DFT results

HSE06 run on In2Ga5As7 in I-4m2 finished: calculated band gap = 0.93 eV
N12 run on monoclinic intermetallic AuAg₄In in P2/m finished: calculated band gap = 0.00 eV